crystal & symmetry & system & measured & theory & remark & result \\
\hline
tetragonal Hf$_{2}$TiNbN & P4/mmm & - & - & MS-PBEl & - & density of states within about 0.2 eV of the Fermi level 0.600 states/eV per atom \\
InGeTe & R-3m & on the lattice of InSnTe & - & rev-vdW-DF2 & - & density of states within about 0.2 eV of the Fermi level 0.088 states/eV per atom \\
CaZn2La & Fm-3m & - & - & DFT-r2SCAN & - & density of states within about 0.2 eV of the Fermi level 0.686 states/eV per atom; Drude plasma energy (mean over directions) 4.635 eV; resistivity times mean free path, ρλ (mean over directions) 12.97 10⁻¹⁶ Ω m² \\
Rb2NaCaF6 & Fm-3m & at 6 GPa & - & DFT-r2SCAN & doubtful: a missing or small moment may come from starting with too little spin, or none & density of states within about 0.2 eV of the Fermi level 1.866 states/eV per atom \\
cubic VMg$_{3}$Se$_{4}$ & P$\bar{4}$3m & - & - & vdW-DF-cx & - & density of states within about 0.2 eV of the Fermi level 0.740 states/eV per atom; spin polarisation near the Fermi level 100 %; largest spin moment on one atom 2.352 μB \\
tetragonal WPt$_{3}$In$_{2}$ & P4/mmm & lattice parameters set to WNi$_{3}$In$_{2}$ values & - & DFT-PBEsol & - & density of states within about 0.2 eV of the Fermi level 0.525 states/eV per atom \\
orthorhombic Mg$_{2}$CuIn & Cmmm & - & - & DFT-r2SCAN & - & density of states within about 0.2 eV of the Fermi level 0.272 states/eV per atom; mean Fermi velocity 10.54 10⁵ m/s; Drude plasma energy (mean over directions) 7.898 eV; resistivity times mean free path, ρλ (mean over directions) 9.641 10⁻¹⁶ Ω m² \\
L10 MnPd & - & - & MnPd (CuAuI type, P4/mmm): ordered moment = 4.4 μB (for Mn, 298 K, neutron diffraction) & DFT-PBEsol & not the ground state & density of states within about 0.2 eV of the Fermi level 0.447 states/eV per atom; spin polarisation near the Fermi level -39.72 %; largest spin moment on one atom 3.950 μB \\
rhombohedral zinc silicon diarsenide & R3m & - & - & SCAN & - & density of states within about 0.2 eV of the Fermi level 0.110 states/eV per atom \\
rhombohedral Na$_{2}$IrNi & R3m & - & - & PBEsol+SOC & - & density of states within about 0.2 eV of the Fermi level 0.890 states/eV per atom; largest spin moment on one atom 0.533 μB; largest orbital moment on one atom, in size 0.066 μB \\
Ta3Nb2Zn & P4/mmm & - & - & LDA+SOC & - & density of states within about 0.2 eV of the Fermi level 0.964 states/eV per atom \\
trigonal ZrWS$_{2}$Te$_{2}$ & P3m1 & at 4 GPa & - & DFT (LDA) & - & density of states within about 0.2 eV of the Fermi level 0.607 states/eV per atom \\